{"compound": "C6H14CuN2O5", "space_group": "C2/c", "method": "r2SCAN+rVV10", "absolute value of the nuclear quadrupole coupling constant of copper [MHz]": 53.6, "highest-frequency Cu NQR line [MHz]": 27.7}
{"compound": "Ni3OF5", "space_group": "P1", "method": "r2SCAN+U", "E_hull [meV atom⁻¹]": 68, "density ρ [g cm⁻³]": 4.81}
{"compound": "C4H5CdN2O4P", "space_group": "P21/c", "method": "HSE06", "calculated band gap [eV]": 4.00}
{"compound": "NaPt2Se3", "space_group": "P6_3mc", "method": "r2SCAN + SOC", "energy separation of the spin-split valence bands [meV]": 79, "valence-band spin-splitting coefficient α [eV Å]": 0.44, "conduction-electron spin splitting [meV]": 0.00, "conduction band spin splitting parameter αc [eV Å]": 0.06}
{"compound": "Fr2ThF6", "space_group": "Immm", "method": "r2SCAN shifted to the HSE06 gap", "direct absorption onset at α = 1 μm⁻¹ [eV]": 8.45, "calculated absorption onset relative to the band gap [eV]": 0.52, "direct absorption onset at α = 10 μm⁻¹ [eV]": 9.06, "direct-transition absorption coefficient α(589 nm) [per μm]": 0.00, "theoretical maximum power conversion efficiency of a 0.5 μm thick solar cell from direct absorption [%]": 0.0}
{"compound": "Ag3PdSc3O8", "space_group": "C2/m", "method": "r2SCAN", "energy spacing of the two uppermost valence bands [eV]": 0.00}
{"compound": "VPd3Pt2", "space_group": "Cmmm", "method": "r2SCAN", "average atomic basin volume of vanadium from Bader analysis [Å3]": 9.5, "average atomic basin volume of palladium from Bader analysis [Å3]": 14.8, "average atomic basin volume of platinum from Bader analysis [Å3]": 17.4}
{"compound": "ThZn2", "space_group": "P6/mmm", "method": "r2SCAN", "distance between nearest zinc atoms [angstrom]": 2.61, "shortest Th–Zn distance [angstrom]": 3.18}
{"compound": "Sr2RhZn4Ga3", "space_group": "P-4m2", "method": "r2SCAN", "atomic volume [A^3/atom]": 19.7}
{"compound": "LiBa3TaO6", "space_group": "R-3c", "method": "r2SCAN", "average atomic basin volume of lithium from Bader analysis [Å3]": 3.8, "average atomic basin volume of barium from Bader analysis [Å3]": 23.7, "average atomic basin volume of tantalum from Bader analysis [Å3]": 8.9, "average atomic basin volume of oxygen from Bader analysis [Å3]": 15.6}
{"compound": "Ba2Pt2Ga", "space_group": "C2/c", "method": "r2SCAN", "interband contribution to ε2 at 0.5 eV": 52, "interband contribution to ε2 at 0.75 eV": 42, "interband contribution to ε2 at 1 eV": 38, "interband contribution to ε2 at 1.25 eV": 26, "interband contribution to ε2 at 1.5 eV": 23, "interband contribution to ε2 at 2 eV": 16}
{"compound": "NpIrAl4Si2", "space_group": "P4/mmm", "method": "r2SCAN", "atomic volume [A^3/atom]": 17.6}
{"compound": "Cs3CuHg2F9", "space_group": "C2/m", "method": "r2SCAN", "shortest Cu–F distance [angstrom]": 1.90, "shortest Hg–F distance [angstrom]": 2.27, "shortest Cs–F distance [angstrom]": 3.11}
{"compound": "Y5Pd2Pt", "space_group": "I4/mcm", "method": "r2SCAN", "ρλ product along the least favorable axis [×10⁻¹⁶ Ω m²]": 38.8, "degree of transport spin polarisation [%]": -3}
{"compound": "Sc8Co2Ag", "space_group": "Imm2", "method": "r2SCAN", "volume dependence of the magnetic moment, ∂ln m/∂ln V": 4.21, "modulus of hydrostatic compression [GPa]": 69.7}
{"compound": "Li3FeO4", "space_group": "P2/c", "method": "HSE06", "calculated band gap [eV]": 2.66}